Within MS1, rhombohedral Na2HfSeO6 (#148) (on the lattice of Na2HfTeO6) is found to have a calculated band gap of 1.5 eV.
Within GGA-PBEsol, trigonal Pd9InSb2 (#164) is found to have a lowest optical phonon at the zone centre (negative if imaginary) of 28.77 cm⁻¹.
Within DD-RSH-CAM, tetragonal KTl2NbSe4 (#121) is found to have a calculated smallest direct gap of 2.965 eV.
Within r²SCAN, tetragonal VTa2W3 (#123) is found to have a resistivity times mean free path, ρλ (along c) of 8.086 10⁻¹⁶ Ω m².
Within PET-OMat-S (machine-learned potential), tetragonal TiTaNbC3 (#99) is found to have an energy of formation of -0.7 eV/atom.
Within LDA (VWN)+SOC, MgTi2W (P4/mmm) is found to have a density of states within about 0.2 eV of the Fermi level of 1.069 states/eV per atom and a mean Fermi velocity of 2.466 10⁵ m/s.
Within RPA@r²SCAN, tetragonal ZrAlC2 (#123) (remark: doubtful: it includes the strain energy of another functional's geometry) is found to have an energy of formation of -0.1 eV/atom.
Within PBEsol+DMFT, ZrMo2N3 (P4/mmm) is found to have a largest lasting moment of a d shell in the paramagnet of 0.297 μB, a largest instantaneous moment of a d shell of 1.738 μB and a mass enhancement of the quasiparticles of 1.259.
Within GFN1-xTB (tight binding), tetragonal Pb4CdTeSe4 (#87) is found to have a bulk modulus of 55 GPa.
cubic Mn2CoGa (#216) (+3.6% biaxial strain in the (001) plane, other dimensions held) was studied in HSE (remark: doubtful; without LO-TO splitting), where its top optical phonon equals 223 cm-1.
Within GGA-PBEsol, HfTi2SiO8 (Cmm2) (remark: without LO-TO splitting) is found to have a top optical phonon of 825 cm-1.
orthorhombic W2CoIrNi2Si6 (#42) was studied in HISS, where its calculated band gap equals 0.0 eV.
Within HISS+SOC, monoclinic Al2S2Se (#9) is found to have a volume of 23 Å³/atom.
cubic TiCr2 (#227) (+2.25% shear strain between [001] and [110]) was studied in PET-OMat-S (machine-learned potential), where its energy relative to the unstrained cell equals 1.419 meV/atom and its shear stress equals 1.552 GPa.
Within GGA-PBEsol, AgAsN2 (I-42d) is found to have a shear modulus (Hill average) of 44.92 GPa, a Young's modulus (Hill average) of 122.3 GPa, an elastic constant C11 of 198.3 GPa, an elastic constant C12 of 125.4 GPa, an elastic constant C13 of 125.0 GPa and an elastic constant C33 of 177.2 GPa.
trigonal CsNaSn2Sb2 (#164) was studied in sX-LDA, where its calculated band gap equals 0.0 eV.
Within r²SCAN, orthorhombic WTa2Ru5 (#42) is found to have a density of 14.63 g/cm³, a mean distance to the nearest neighbour of 2.638 Å, a lattice constant a of 5.758 Å, a lattice constant b of 8.886 Å, a lattice constant c of 9.324 Å and a mean distance from the Ta site to its 12 nearest neighbours of 2.780 Å.
tetragonal SrRuP (#129) was studied in SevenNet-0 (machine-learned potential), where its shear modulus (Hill average) equals 16.92 GPa, its Young's modulus (Hill average) equals 44.48 GPa, its elastic constant C11 equals 119.1 GPa, its elastic constant C12 equals 59.84 GPa, its elastic constant C13 equals 12.17 GPa and its elastic constant C33 equals 36.31 GPa.
Within rSCAN, monoclinic Na4Cd2S2TeSe (#8) is found to have a hole mass (harmonic mean over directions) of 0.569 m_e.
rhombohedral La2Al2Se (#166) was studied in rSCAN, where its density of states within about 0.2 eV of the Fermi level equals 0.413 states/eV per atom.
rhombohedral ordered ZnS0.5Te0.5 (#160) (+1.8% shear strain between [0001] and [1-100]) was studied in GGA-PBEsol, where its energy relative to the unstrained cell equals 0.562 meV/atom and its shear stress equals 0.429 GPa.
Within SCAN, monoclinic Li2TeIBr5 (#8) is found to have a calculated band gap of 2.3 eV.
Within PET-OMat-S+D3(BJ) (machine-learned potential), Ba3Se2Te (P-3m1) is found to have a lowest optical phonon at the zone centre (negative if imaginary) of 58.08 cm⁻¹.
Within SevenNet-0 (machine-learned potential), orthorhombic HfNbMo (#74) is found to have a bulk modulus of 172 GPa.
cubic HfGe5N8 (#216) was studied in mBEEF, where its energy of formation equals -0.2 eV/atom.
Au2SnS2Se (Cmc21) was studied in GGA-PBEsol, where its transverse speed of sound in a polycrystal equals 0.975 km/s and its elastic Debye temperature equals 109.7 K.
tetragonal Ta2Nb (#139) was studied in r²SCAN, where its density of states within about 0.2 eV of the Fermi level equals 1.360 states/eV per atom, its mean Fermi velocity equals 4.995 10⁵ m/s, its shear modulus (Hill average) equals 55.90 GPa, its Young's modulus (Hill average) equals 153.0 GPa, its elastic constant C11 equals 272.4 GPa and its elastic constant C12 equals 150.2 GPa.
Within optB88-vdW, monoclinic KRbSrZn2Se4 (#8) is found to have a mean electron mass of 0.21 m_e.
Within evGW@r²SCAN, monoclinic K2HgPbO4 (#10) is found to have a calculated band gap of 1.5 eV.
orthorhombic Ga2AlP2As (#44) (+2% biaxial strain in the (010) plane) was studied in GGA-PBEsol, where its lowest optical phonon at the zone centre (negative if imaginary) equals 95.28 cm⁻¹, its mean electronic relative permittivity equals 10.75, its mean lattice thermal conductivity at 300 K equals 32.30 W/(m K), its mean lattice thermal conductivity at 300 K with a single isotope of each element equals 32.97 W/(m K) and its long-wavelength refractive index (mean over directions) equals 3.279.
Within GGA-PBEsol, rhombohedral RbK2LaI6 (#146) is found to have a bulk modulus of 9 GPa.
Within r²SCAN, orthorhombic HfZr3V4Sn4 (#38) (remark: doubtful: the cell and its end members may not have kept one structure) is found to have an energy of mixing from HfVSn and ZrVSn in the I4/mmm structure of -0.042 meV/atom.